DFT results

Li2 Mo3 Ni2 O12 [C2/c, monoclinic] was studied in r²SCAN+U, where its volume equals 12.0 Å^3/atom.